| compound | space group | theory | average DOS within approximately ±0.2 eV of the Fermi level [states/eV per atom] | Voigt–Reuss–Hill shear modulus [GPa] | E_VRH [GPa] | elastic stiffness constant C11 [GPa] | elastic stiffness constant C12 [GPa] | elastic stiffness constant C44 [GPa] |
|---|---|---|---|---|---|---|---|---|
| cubic W₃Sn | Pm-3n, #223 | DFT (PBEsol) | 0.489 | 117.0 | 305.8 | 488.7 | 150.3 | 91.12 |